Simulation summary

Sn4SSe2Te [No. 99] by WC -> calculated energy gap 0.00 eV
PtRuO4 [No. 65] by HISS -> volume per atom 10.3 Å3/atom
CdSr2Se2F2 [No. 115] by PET-MAD-S 1.6 (machine-learned potential) -> elastic stiffness c44 31.49 GPa, isotropic Poisson ratio (VRH) 0.273, longitudinal sound speed in the polycrystalline material 4.234 km/s, transverse acoustic velocity vT in polycrystalline form 2.366 km/s, Debye temperature derived from elastic moduli 278.3 K
Sc2InAl3N6 [Pm] by PBEsol -> static dielectric constant 33.6
RhCoTa10 [No. 139] by BLYP -> average DOS within approximately ±0.4 eV of the Fermi level 0.929 states/eV per atom
Zn2HgSe3 [I212121] by LDA -> average DOS within approximately ±0.4 eV of the Fermi level 0.064 states/eV per atom
ZnPd2Nb [No. 139] by MACE-MPA-0 (machine-learned potential) -> isotropic shear modulus μ (Hill approximation) 51.59 GPa, modulus of elasticity (Hill average) 139.3 GPa, elastic stiffness c11 182.3 GPa, elastic stiffness c12 143.9 GPa, elastic stiffness c13 129.5 GPa, elastic stiffness c33 225.5 GPa
NbHfC2 [No. 59] by r2SCAN -> theoretical density 10.37 g cm⁻³, average nearest-neighbour interatomic distance 2.261 Å, length of lattice vector a 3.217 Å, lattice parameter b 4.561 Å, cell length c 6.447 Å, avg. NN distance at the Nb site (6 neighbors) 2.265 Å